Simulation summary

Formula; Space group; Case; Functional; Remark; Result
CaAl2O4; P21/m; Cl on O's site, site 2e at 0.04 0.25 0.7; r2SCAN with HSE06 band edges; further charges may be stable; "unpaired electrons (charge +1) 0.00; unpaired electrons (charge 0) 1"
cubic Mg3Si6P8; P4_332; Ge-on-P substitution, 8c site (0.35, 0.35, 0.35); r2SCAN with HSE06 band edges; -; "unpaired electrons (charge +1) 0.00; unpaired electrons (charge 0) 1; unpaired electrons (charge -1) 0.00"
(11-20) rhombohedral Sr4HfO6 surface; R-3c; top layer 2 Sr, then 2 O; DFT-r2SCAN; -; outer atoms move out from slab middle (Sr) -0.24 Å
(001) tetragonal SrCa15 surface; P4/mmm; top layer 2 Ca, then 2 Ca, 2 Ca, 2 Ca, 2 Ca, 2 Ca and 2 Ca and, on the other side, top layer SrCa, then 2 Ca; DFT-r2SCAN; -; "mean surface energy 0.45 J/m²; mean tensile surface stress averaged over directions 0.2 N/m"
(10-14) hexagonal Zr2NiP2 surface; P6_3/mmc; top layer P, then Zr; DFT-r2SCAN; -; outer atoms move out from slab middle (P) -0.09 Å
rhombohedral CdInPS; R3m; Tb-on-Cd substitution; r2SCAN+rVV10 with HSE06 band edges; 4f levels left out; "transition level above valence band (+1/0) 1.56 eV; transition level below conduction band (+1/0) 0.01 eV"
(001) orthorhombic LaAl surface; Cmcm; top layer La2Al, then Al; DFT-r2SCAN; -; work function 2.99 eV
orthorhombic MgSiN2; Pna2_1; -; DFT-r2SCAN; -; volume 10.6 Å³ per atom